Calculated properties

amorphous TiO2 with 4.1 OH per nm², MoCl5 adsorbed on a full inhibitor layer of 3-hexyne (bound by hexyne + H* → C6H11*; 2.7 per nm²), less one molecule per cell,, 1.46 nm² cell
functional: r²SCAN+rVV10
remark: one patch of a glass that a learned potential made
nearest-neighbor distance from the molecule's Cl to surface Ti: 2.65 Å
closest Mo···C contact, Mo of the molecule to C of an inhibitor: 2.38 Å
height of the precursor's Mo relative to the undisturbed layer's topmost non-H atom: -1.1 Å
Q_Bader(adsorbate): -0.61 e

bare TiN(100), HfCl4 adsorbed on a full inhibitor layer of bis(dimethylamino)dimethylsilane (bound by SiMe2(NMe2)2 → SiC4H12N* + C2H6N*; 1.1 per nm²), 1.78 nm² cell
functional: r²SCAN+rVV10
remark: its electronic state is in doubt
nearest-neighbor distance from the molecule's Cl to surface Ti: 2.53 Å
nearest-neighbor distance from the molecule's Hf to surface N: 2.20 Å
closest Hf···N contact, Hf of the molecule to N of an inhibitor: 2.17 Å
height of the precursor's Hf relative to the undisturbed layer's topmost non-H atom: -0.6 Å
Q_Bader(adsorbate): -0.43 e